Task: estimate the DFT (PBEsol) result for a (110)-oriented surface of cadmium fluoride (CdF2) in P4_2/mnm (14.5 Å film).
Answer: surface energy 0.4 J/m²